Computed values

ordered PtSSe$_{0.6}$Te$_{0.4}$ in Cm, Bi incorporated on the Pt sublattice (next to 1 S, 3 Se and 2 Te), 10% Bi doping
functional: LDA
density of states within about 0.4 eV of the Fermi energy: 0.281 states/eV per atom

fcc Ti, neutral interstitial N atom, periodic cell with 27 atoms
functional: revPBE
density of states within about 0.4 eV of the Fermi energy: 1.558 states/eV per atom

Sc$_4$C$_3$N in Pm-3m
functional: PBE
density of states within about 0.4 eV of the Fermi energy: 0.600 states/eV per atom
G$_{VRH}$: 89.79 GPa
Hill-averaged Young's modulus: 227.4 GPa
highest Γ-point phonon frequency of the simulation cell: 482.9 1/cm
E$_{mix}$ (ref. ScN and ScC, both Fm-3m): 25.45 meV atom⁻¹
isotropic Poisson ratio (VRH): 0.266

Si$_3$C$_2$ in R-3m, N incorporated on the C sublattice (site 2 of 2), substitution level 1/16
functional: SCAN
density of states within about 0.4 eV of the Fermi energy: 0.159 states/eV per atom

TaNbTiN$_3$ in P-6m2
functional: rSCAN
density of states within about 0.4 eV of the Fermi energy: 0.349 states/eV per atom

Zn$_3$Al$_5$ in P2/m
functional: LDA
remark: doubtful: the k-mesh, or the interpolation on it, may be too coarse
density of states within about 0.4 eV of the Fermi energy: 0.318 states/eV per atom

TiV3O8 in Cm, neutral V vacancy (11-fold site), 36-atom cell
functional: PBE
density of states within about 0.4 eV of the Fermi energy: 0.276 states/eV per atom
near-E$_F$ spin polarization: 67.21 %
net spin magnetization integrated over the cell: 3.999 μ_B
maximum local spin moment: 0.904 μ_B

Li$_2$Mg(100) surface in Cmcm, 9.8 Å thick
functional: r2SCAN
density of states within about 0.4 eV of the Fermi energy: 0.493 states/eV per atom

beta-MoGe$_2$ in I4/mmm, Ti incorporated on the Mo sublattice, 1-in-9 doping, with +1% equibiaxial strain parallel to (001)
functional: PBE
density of states within about 0.4 eV of the Fermi energy: 0.306 states/eV per atom

VMoC in I-4m2, W substituting for Mo, 25% W
functional: PBEsol
density of states within about 0.4 eV of the Fermi energy: 0.711 states/eV per atom

Nb$_4$NiSn in P4/mcc
functional: PBEsol
density of states within about 0.4 eV of the Fermi energy: 0.933 states/eV per atom

ordered Sn$_{0.25}$Si$_{0.75}$ in C2, neutral Sn vacancy, periodic cell with 32 atoms
functional: vdW-DF-C09
density of states within about 0.4 eV of the Fermi energy: 0.202 states/eV per atom